Simulation summary

Compound & Symmetry & System & Method & Result \\
\hline
Ga15OsSe40 & P1 & - & r²SCAN+rVV10 & K$_0$ 19 GPa \\
Mn$_2$In$_2$O$_7$ & Fd-3m, No. 227 & (211) slab & r2SCAN meta-GGA & anion-site hydrogen adsorption energy ΔE$_{ads}$ -2.56 eV \\
hcp Hf & - & (0001) slab & the study of adsorption in HSE06 (starting from r²SCAN's structures) & ΔE_O* (HSE06) -3.52 eV; ΔE_S* (HSE06) -3.51 eV; ΔΔE_ads(O − S) from HSE06 hybrid DFT -0.002 eV \\
BaPtSi2 & Pmmn & interstitial N & r2SCAN meta-GGA & N–host binding energy for a single guest atom 0.33 eV; volume occupied by a single inserted N atom 15.4 Å^3; net cell magnetic moment change ΔM for one added N atom 0.00 μ_B \\